Calculations on GeZnO2 (space group No. 156) with DFT (LDA) yield an orientationally averaged effective hole mass (harmonic average) of 0.941 m_0.

Calculations on Be3ZnO3Se (space group No. 6) with DFT (PBEsol) (remark: doubtful) yield an orientationally averaged effective hole mass (harmonic average) of 0.418 m_0.

Calculations on Mg5Zn2O7 (space group No. 166) (uniaxial strain ∥ [11-20]: -2.25%, transverse dimensions constant) with optB88-vdW yield an orientationally averaged effective hole mass (harmonic average) of 1.125 m_0.

Calculations on scheelite-type NaO4I (space group I41/a) (+3% biaxial strain in the (001) plane, other dimensions held) with optB88-vdW (remark: doubtful) yield an orientationally averaged effective hole mass (harmonic average) of 4.319 m_0.

Calculations on BaSi6N8 (space group No. 44) (sheared by +3.6% between the [001] and [010] axes) with DFT (r2SCAN) yield an orientationally averaged effective hole mass (harmonic average) of 1.698 m_0, an elastic strain energy of 4.072 meV/atom and a shear stress of 3.045 GPa.

Calculations on ordered Hf2TiSi0.5Ge0.5O8 (space group No. 115) with DFT (PBE) yield an orientationally averaged effective hole mass (harmonic average) of 4.048 m_0.

Calculations on RbCdScN2 (space group P-4m2) with DFT (LDA) yield an orientationally averaged effective hole mass (harmonic average) of 1.424 m_0, an arithmetic mean of the Voigt and Reuss shear moduli of 19.70 GPa, a polycrystalline Young's modulus (Hill) of 52.94 GPa, an elastic modulus C11 of 123.4 GPa and an elastic modulus C12 of 67.68 GPa.

With DFT (PBEsol), we obtain for Lu2YSc3O9 (space group No. 156) (+1.5% (0001) biaxial strain) an orientationally averaged effective hole mass (harmonic average) of 0.939 m_0, an elastic strain energy of 4.559 meV/atom and a mean in-plane normal stress in the tension-positive convention of 4.274 GPa.

With rSCAN, we obtain for SnGeSi2O8 (space group Imm2) an orientationally averaged effective hole mass (harmonic average) of 1.371 m_0.

With DFT (PBEsol), we obtain for Na2SnAs2 (space group No. 72) (remark: doubtful) an orientationally averaged effective hole mass (harmonic average) of 0.333 m_0.

With SCAN, we obtain for NaAlTe2 (space group No. 140) (remark: doubtful) an orientationally averaged effective hole mass (harmonic average) of 0.513 m_0.

Calculations on Cu3TaAs2I2 (space group Cmm2) (+0.75% biaxial strain in the (010) plane) with DFT (PBEsol) yield an orientationally averaged effective hole mass (harmonic average) of 0.419 m_0, an elastic strain energy of 0.577 meV/atom and a mean in-plane normal stress in the tension-positive convention of 0.568 GPa.

Calculations on sodium disilicate (Na2Si2O5) (space group No. 37) (+1% (001) biaxial strain) with GLLB-SC (remark: doubtful) yield an orientationally averaged effective hole mass (harmonic average) of 5.106 m_0.

With DFT (PBEsol), we obtain for HfSn3S8 (space group R-3m) an orientationally averaged effective hole mass (harmonic average) of 0.864 m_0.

Calculations on ordered Hf0.5Zr0.5O2 (space group No. 65) (+1.5% (001) biaxial strain) with DFT (PBE) yield an orientationally averaged effective hole mass (harmonic average) of 2.232 m_0, an elastic strain energy of 5.653 meV/atom and a mean in-plane normal stress in the tension-positive convention of 4.880 GPa.

Calculations on Hf2GeO6 (space group No. 164) with DFT (PBEsol) yield an orientationally averaged effective hole mass (harmonic average) of 0.952 m_0.